First-principles data

Task: estimate the DFT-PBEsol result for neutral B at an interstitial site (Bᵢ) in Sr₃Ta₄O₁₂ (Im3̄) (calculated in a cell of 38 atoms).
Answer: mean density of states in a window of roughly ±0.4 eV centred on EF 0.151 states/eV per atom

Task: estimate the r2SCAN+SOC result for a neutral Cu vacancy (V_Cu) in CoCuSnBi (P3m1) (calculated in a cell of 36 atoms).
Answer: mean density of states in a window of roughly ±0.4 eV centred on EF 0.636 states/eV per atom

Q: What does DFT-HSE06 give for B2 VRu (Pm-3m)?
A: The mean density of states in a window of roughly ±0.4 eV centred on EF is 1.152 states/eV per atom.

Task: estimate the DFT-HSE06 result for BaSr₂CaMg₄Co₄Ga₈ (I4/mmm).
Answer: mean density of states in a window of roughly ±0.4 eV centred on EF 0.422 states/eV per atom

Task: estimate the DFT-r2SCAN result for Ba₆PtNi (P3̄1c).
Answer: mean density of states in a window of roughly ±0.4 eV centred on EF 0.834 states/eV per atom

Task: estimate the DFT-PBEsol result for ThRh₄B₄ (P4₂/nmc).
Answer: mean density of states in a window of roughly ±0.4 eV centred on EF 0.414 states/eV per atom

Task: estimate the DFT-r2SCAN result for a neutral Rh vacancy in Rh2PtNiAl4 (R-3m) (32-atom cell).
Answer: mean density of states in a window of roughly ±0.4 eV centred on EF 0.419 states/eV per atom

Q: What does HSE06+D3(BJ) give for P substituting for Se (site 2 of 4) in TaMo4S6Se4 (Cm) (1 in 8)?
A: The mean density of states in a window of roughly ±0.4 eV centred on EF is 0.192 states/eV per atom.